HSE06 hybrid DFT run on VSbO4 in I41md, (110) surface, ending in 2 O over VSb, from the bulk band edges finished: conduction band minimum below the vacuum level = 5.7 eV
r2SCAN meta-GGA run on (010) orthorhombic SrBi2Ta2O9 surface in Aea2, top layer SrO, then 2 O, from the bulk band edges finished: conduction band minimum below the vacuum level = 1.0 eV [expt.: SrBi2Ta2O9 (Cmc21): electron affinity = 3.4 eV (film, XPS)]
HSE06 hybrid DFT run on (11-20) rhombohedral Ba7CaIr2O12 surface in R32, top layer 2 Ba, then 2 O, from the bulk band edges (remark: The ionisation energy lies outside the usual range, so it may be wrong) finished: conduction band minimum below the vacuum level = 1.5 eV
HSE06 hybrid DFT run on (0001) trigonal SrCaCu2As2 surface in P-3m1, top layer a half layer of Sr, then CuAs, from the bulk band edges (remark: The ionisation energy lies outside the usual range, so it may be wrong) finished: conduction band minimum below the vacuum level = 1.2 eV
HSE06 hybrid DFT run on (001) triclinic C8H18Cu3N12O6S2 surface in P-1, top layer H, then H, H, C and N, from the bulk band edges finished: conduction band minimum below the vacuum level = 3.2 eV
r²SCAN+rVV10 run on (010) orthorhombic ordered CdTe0.75Se0.25 surface in Pmm2, top layer CdSe, then CdTe, from the bulk band edges finished: conduction band minimum below the vacuum level = 4.6 eV
HSE06 hybrid DFT run on (10-2) monoclinic K2Co(CO3)2·4H2O surface in P21/c, top layer H, then K, from the bulk band edges finished: conduction band minimum below the vacuum level = 0.5 eV
r2SCAN meta-GGA run on (11-20) rhombohedral SrBiO3 surface in R3, top layer O, then 2 O, from the bulk band edges finished: conduction band minimum below the vacuum level = 3.1 eV
HSE06 hybrid DFT run on (001) orthorhombic Cs2MoS4 surface in Pnma, top layer Cs, then 2 S, from the bulk band edges finished: conduction band minimum below the vacuum level = 3.0 eV
r2SCAN meta-GGA run on (001) monoclinic Sr2ZnAsN surface in P21/m, top layer Sr, then As, from the bulk band edges finished: conduction band minimum below the vacuum level = 1.2 eV
HSE06 hybrid DFT run on Ti(AsO4)F in C2/c, (101) surface, ending in 0.5 F (out of TiAsF) over O, O, TiAsF0.5 (out of TiAsF) and O, from the bulk band edges finished: conduction band minimum below the vacuum level = 6.0 eV
HSE06 hybrid DFT run on (211) monoclinic Sr2B2O5 surface in P21/c, top layer 2 O, then 2 O and Sr2B2O2, from the bulk band edges finished: conduction band minimum below the vacuum level = 0.5 eV
HSE06 hybrid DFT run on (111) half-Heusler TbNiSb surface in F-43m, top layer Sb, then Ni, from the bulk band edges (remark: 4f levels left out) finished: conduction band minimum below the vacuum level = 4.7 eV
HSE06 hybrid DFT run on (100) monoclinic ordered Hf0.5Ti0.5S2 surface in C2/m, top layer 2 S, then HfTi, from the bulk band edges finished: conduction band minimum below the vacuum level = 5.5 eV
HSE06 hybrid DFT run on celestine (SrSO4) in Pnma, (100) surface, ending in O over S, 2 O and Sr, from the bulk band edges finished: conduction band minimum below the vacuum level = 2.2 eV
r²SCAN+rVV10 run on (001) orthorhombic RbCdBr3 surface in Pnma, top layer Br, then Rb, from the bulk band edges finished: conduction band minimum below the vacuum level = 3.0 eV
r²SCAN+rVV10 run on BaBi2O4 in C2/m, (001) surface, ending in O over BaBi, from the bulk band edges finished: conduction band minimum below the vacuum level = 1.8 eV
HSE06 hybrid DFT run on LaSeCl in Pnma, (100) surface, ending in Se over Cl, from the bulk band edges finished: conduction band minimum below the vacuum level = 5.0 eV
r2SCAN meta-GGA run on (100) double perovskite Ba2DyNbO6 surface, top layer O, then 2 Ba, from the bulk band edges (remark: 4f levels left out) finished: conduction band minimum below the vacuum level = 0.8 eV
r2SCAN meta-GGA run on (001) tetragonal AgCd2AlS4 surface in I-42m, top layer a half layer of Cd, then 2 S, from the bulk band edges finished: conduction band minimum below the vacuum level = 4.0 eV
HSE06 hybrid DFT run on (100) cubic ordered Mg0.25Zn0.75Se surface in P-43m, top layer a half layer of Zn, then 2 Se, from the bulk band edges finished: conduction band minimum below the vacuum level = 3.6 eV
HSE06 hybrid DFT run on (11-20) hexagonal La3CuSnS7 surface in P63, top layer La, then La and 2 S, from the bulk band edges finished: conduction band minimum below the vacuum level = 1.5 eV
r2SCAN meta-GGA run on (10-1) monoclinic BaSb2B4O12 surface in C2/c, top layer a half layer of O, then a half layer of O, B, a half layer of O, O, O, a half layer of O and B, from the bulk band edges finished: conduction band minimum below the vacuum level = 3.8 eV
r²SCAN+rVV10 run on (11-20) rhombohedral GeTe surface, top layer GeTe, then GeTe, from the bulk band edges finished: conduction band minimum below the vacuum level = 4.1 eV [expt.: GeTe (R3m): electron affinity = 4.2 eV (2e+20 carriers per cm³, from Al-Al2O3-GeTe junction, tunnelling)]
r2SCAN meta-GGA run on (001) monoclinic Na2Pr4O2Cl9 surface in P21/m, top layer Cl, then 2 Na, from the bulk band edges (remark: 4f levels left out) finished: conduction band minimum below the vacuum level = 1.6 eV
HSE06 hybrid DFT run on (001) monoclinic Pd(NO3)2 surface in P21/c, top layer O, then O, from the bulk band edges finished: conduction band minimum below the vacuum level = 4.6 eV
r2SCAN meta-GGA run on Cu2CdSiTeSe3 in Cm, (11-1) surface, ending in half a plane of Cd over Se, from the bulk band edges finished: conduction band minimum below the vacuum level = 4.3 eV
HSE06 hybrid DFT run on (101) chalcopyrite In0.5Ga0.5P surface in I-42d, top layer a half layer of P, then In, from the bulk band edges finished: conduction band minimum below the vacuum level = 3.3 eV
HSE06 hybrid DFT run on hardystonite (Ca2ZnSi2O7), (110)-oriented surface, top layer Ca, then 2 O, from the bulk band edges finished: conduction band minimum below the vacuum level = 1.2 eV
HSE06 hybrid DFT run on (001) monoclinic Cd2Mn3O8 surface in C2/m, top layer Cd, then 2 O, from the bulk band edges finished: conduction band minimum below the vacuum level = 3.7 eV
r²SCAN+rVV10 run on SiH in P-3m1, (0001) surface, ending in H over Si, from the bulk band edges finished: conduction band minimum below the vacuum level = 3.1 eV
HSE06 hybrid DFT run on (010) orthorhombic CsCu2Br3 surface in Cmcm, top layer a half layer of Cu, then 2 Br, from the bulk band edges finished: conduction band minimum below the vacuum level = 3.0 eV